DFT results

At the DFT-r2SCAN level, cubic Si [Fd-3m] (hydrostatic tensile loading) shows a relative volume change at 0.8% mean linear strain of 2.4 %, a relative volume change at 2% mean linear strain of 6.1 %, a relative volume change at 4% mean linear strain of 12.5 %, a relative volume change at 6% mean linear strain of 19.1 %, a relative volume change at 8% mean linear strain of 26.0 % and a relative volume change at 10% mean linear strain of 33.1 %.

According to DFT-r2SCAN, cubic C [Fd-3m] ([100] compression with full transverse and shear relaxation) has a volumetric strain (expansion positive) under 0.8% compressive strain of -0.6 %, a volumetric strain (expansion positive) under 2% compressive strain of -1.6 %, a volumetric strain (expansion positive) under 4% compressive strain of -3.0 %, a volumetric strain (expansion positive) under 6% compressive strain of -4.5 %, a volumetric strain (expansion positive) under 8% compressive strain of -5.8 % and a volumetric strain (expansion positive) under 10% compressive strain of -7.0 %.